| crystal | system | theory | remark | net growth per cycle (GPC) of Al at 100 °C [atoms/nm²] | net growth per cycle (GPC) of Cu at 100 °C [atoms/nm²] | net growth per cycle (GPC) of Al at 200 °C [atoms/nm²] | net growth per cycle (GPC) of Cu at 200 °C [atoms/nm²] |
|---|---|---|---|---|---|---|---|
| thermal ALD of CuAl2 on Al/Cu-terminated θ-CuAl2(101) from [CuCl]3, then Al(N(CH3)2)3, then H2 | doses: 10 Pa for 2 s then 100 Pa for 10 s then 100 Pa for 10 s, with 5 s purges | a mean-field microkinetic model on RPBE//rev-vdW-DF2 (worse than guessing on published processes) | this model missed its lab check; growth may be false or begin too cold, as the functionals may put it too far downhill; growth from the precursor alone may be false; saturation is unsure, as dense layers rebuild the surface; self-limited growth, off the film's composition | 0.00 | 2.7 | 0.00 | 5.0 |